otherwise H-terminated Si(110), reaction SiH2Cl2(g) → SiH2Cl* + Cl* (dissociative adsorption) at two bonded surface atoms (bare Si and bare Si), 1.25 nm² cell
functional: r2SCAN+rVV10
TS distance between the two Si atoms that become bonded: 2.96 Å
d(Cl–Si) at the TS (bond formed): 2.37 Å
TS bond length of the Si–Cl bond that is cleaved: 2.20 Å
lower bound on the imaginary vibrational wavenumber of the transition state: 56 cm^-1